compound & method & remark & log10 of the first-order rate coefficient at the high-pressure limit, in s⁻¹, at 200 °C & log10 of the first-order rate coefficient at the high-pressure limit, in s⁻¹, at 300 °C & log10 of the first-order rate coefficient at the high-pressure limit, in s⁻¹, at 400 °C \\
\hline
gas-phase reaction TiCp(OiPr)3 → TiCpH(OiPr)2 + Me2CO & transition-state theory on r2SCAN-D4//PBE0-D3(BJ) & not checked against measurements & -9.5 & -5.6 & -2.8 \\
gas-phase reaction ZnMe(NEtMe) → ZnMe(NHMe) + C2H4 & transition-state theory on r2SCAN-D4//PBE0-D3(BJ) & not checked against measurements & -14.9 & -10.0 & -6.5 \\
gas-phase reaction SiH3(nBu) → SiH2 + butane & transition-state theory on PBE0-D3(BJ) & not checked against measurements & -17.4 & -11.9 & -8.1 \\
gas-phase reaction GeCl3(StBu) → GeCl3(SH) + Me2C=CH2 & transition-state theory on ωB97M(2)//PBE0-D3(BJ) & not checked against measurements & -6.6 & -3.0 & -0.5 \\
gas-phase reaction SeH(NCO) → Se + HNCO & transition-state theory on PBE0-D3(BJ) & not checked against measurements; the products need a change of spin & -6.0 & -2.6 & -0.2 \\
gas-phase reaction Si(nPr)(OMe)3 → SiH(nPr)(OMe)2 + HCHO & transition-state theory on PBE0-D3(BJ) & not checked against measurements & -20.3 & -14.5 & -10.4 \\
the gas-phase reaction BCl2(OEt) → BHCl2 + MeCHO & transition-state theory on PBE0-D3(BJ) & not checked against measurements & -12.5 & -8.0 & -4.8 \\
gas-phase reaction AsH2Br → AsH + HBr & transition-state theory on PBE0-D3(BJ)//ωB97M-V & not checked against measurements; the products need a change of spin & -10.4 & -6.1 & -3.0 \\
gas-phase reaction Be(OtBu)2 → Be(OH)(OtBu) + Me2C=CH2 & transition-state theory on ωB97M-V//PBE0-D3(BJ) & not checked against measurements & -14.6 & -9.6 & -6.1 \\
gas-phase reaction Sc(OtBu)3 → Sc(OH)(OtBu)2 + Me2C=CH2 & transition-state theory on CCSD(T)//PBE0-D3(BJ) & not checked against measurements & -18.2 & -12.8 & -9.0 \\
the gas-phase reaction Ti(NHMe)(OMe)3 → TiH(OMe)3 + HN=CH2 & transition-state theory on PBE0-D3(BJ) & not checked against measurements; the saddle lies below the separated products & -10.2 & -6.2 & -3.4 \\
gas-phase reaction SiMe3(NHiPr) → SiMe3(NH2) + propene & transition-state theory on ωB97M(2)//PBE0-D3(BJ) & not checked against measurements & -19.2 & -13.6 & -9.6 \\
gas-phase reaction WO2HI → WO2 + HI & transition-state theory on PBE0-D3(BJ) & not checked against measurements; the saddle lies below the separated products & -24.1 & -17.0 & -12.0 \\
gas-phase reaction BMe2(tBu) → BHMe2 + Me2C=CH2 & transition-state theory on ωB97M(2)//PBE0-D3(BJ) & not checked against measurements & -3.7 & -1.0 & 0.9 \\
gas-phase reaction TiCl3(OMe) → TiHCl3 + HCHO & transition-state theory on ωB97M(2)//PBE0-D3(BJ) & not checked against measurements; the saddle lies below the separated products & -16.3 & -11.0 & -7.2 \\
gas-phase reaction Se(OtBu)2 → Se(OH)(OtBu) + Me2C=CH2 & transition-state theory on ωB97M(2)//PBE0-D3(BJ) & not checked against measurements & -10.7 & -6.3 & -3.2 \\
gas-phase reaction Ga(nPr)Cl2 → GaHCl2 + propene & transition-state theory on PBE0-D3(BJ) & not checked against measurements & -6.9 & -3.4 & -1.0 \\
gas-phase reaction SnH3(SH) → SnH2 + H2S & transition-state theory on PBE0-D3(BJ) & not checked against measurements & -5.8 & -2.4 & 0.0 \\
the gas-phase reaction BMe2(NHMe) → BHMe2 + HN=CH2 & transition-state theory on CCSD(T)//PBE0-D3(BJ) & not checked against measurements & -15.6 & -10.6 & -7.0 \\
the gas-phase reaction GeH3(iBu) → GeH4 + Me2C=CH2 & transition-state theory on ωB97M(2)//PBE0-D3(BJ) & not checked against measurements & -28.9 & -21.5 & -16.3 \\
gas-phase reaction ZrEt4 → ZrHEt3 + C2H4 & transition-state theory on ωB97M-V & not checked against measurements; the saddle lies below the separated products & -0.1 & 1.9 & 3.4 \\
gas-phase reaction AlCl2(NiPr2) → AlCl2(NHiPr) + propene & transition-state theory on CCSD(T)//PBE0-D3(BJ) & not checked against measurements & -19.4 & -13.7 & -9.6 \\
the gas-phase reaction InMe2(NiPr2) → InMe2(NHiPr) + propene & transition-state theory on r2SCAN-D4//PBE0-D3(BJ) & not checked against measurements & -15.1 & -10.1 & -6.5 \\
gas-phase reaction TaCl4(O2CH) → TaHCl4 + CO2 & transition-state theory on CCSD(T)//PBE0-D3(BJ) & not checked against measurements & -3.5 & -0.5 & 1.6 \\
gas-phase reaction Al(nPr)Cl2 → AlHCl2 + propene & transition-state theory on CCSD(T)//PBE0-D3(BJ) & not checked against measurements & -3.3 & -0.5 & 1.5 \\
gas-phase reaction WEt5 → WHEt4 + C2H4 & transition-state theory on ωB97M(2)//PBE0-D3(BJ) & not checked against measurements & 2.6 & 4.4 & 5.7 \\
gas-phase reaction Bi(OEt)3 → BiH(OEt)2 + MeCHO & transition-state theory on r2SCAN-D4//PBE0-D3(BJ) & not checked against measurements & -2.6 & 0.1 & 2.0 \\
the gas-phase reaction B(OiPr)3 → BH(OiPr)2 + Me2CO & transition-state theory on ωB97M-V//PBE0-D3(BJ) & not checked against measurements & -16.3 & -11.0 & -7.2 \\
the gas-phase reaction Ti(NiPr2)(OMe)3 → Ti(NHiPr)(OMe)3 + propene & transition-state theory on PBE0-D3(BJ) & not checked against measurements & -17.8 & -12.5 & -8.6 \\
gas-phase reaction Zr(NMe2)3(NEt2) → Zr(NHEt)(NMe2)3 + C2H4 & transition-state theory on r2SCAN-D4//PBE0-D3(BJ) & not checked against measurements & -15.9 & -10.8 & -7.2 \\
gas-phase reaction AsH2(iBu) → AsH3 + Me2C=CH2 & transition-state theory on PBE0-D3(BJ) & not checked against measurements & -14.3 & -9.5 & -6.0 \\
gas-phase reaction GaCl2(O2CH) → GaHCl2 + CO2 & transition-state theory on ωB97M-V//PBE0-D3(BJ) & not checked against measurements & -4.8 & -1.6 & 0.7 \\